With transition-state theory on rev-vdW-DF2//r²SCAN+rVV10, we obtain for RuO4 adsorbed on a full inhibitor layer of 2,2,6,6-tetramethyl-3,5-heptanedione (enol) (bound by Hthd + NH2* → C11H19O2* + NH3; 1.7 per nm²), less one molecule per cell, on NH2/NH-terminated amorphous Si3N4 (4.3 NH2/nm², 4.3 NH/nm²) (1.16 nm² cell) (remark: not checked against measurements; one patch of a glass that a learned potential made; the reference layer relaxed to a lower form; the slab has a lower form; with estimated vibrations) an E_a(molecular desorption, 250 °C) in the Arrhenius rate law of 0.55 eV, a log10(k_des/s⁻¹) for molecular desorption at 150 °C of 8.8, a log10(k_des/s⁻¹) for molecular desorption at 250 °C of 10.1 and a log10(k_des/s⁻¹) for molecular desorption at 350 °C of 10.9. With transition-state theory on ωB97M-V//r²SCAN+rVV10, we obtain for HfCl4 adsorbed on a full inhibitor layer of trimethoxy(propyl)silane (bound by Si(nPr)(OMe)3 + H* → SiC5H13O2* + CH4O; 2.8 per nm²) on OH-terminated amorphous SiO2 (4.1 OH nm⁻²) (1.45 nm² cell) (remark: not checked against measurements; one patch of a glass that a learned potential made; the slab has a lower form; with estimated vibrations) an E_a(molecular desorption, 250 °C) in the Arrhenius rate law of 1.07 eV, a log10(k_des/s⁻¹) for molecular desorption at 150 °C of 6.3, a log10(k_des/s⁻¹) for molecular desorption at 250 °C of 8.8 and a log10(k_des/s⁻¹) for molecular desorption at 350 °C of 10.4.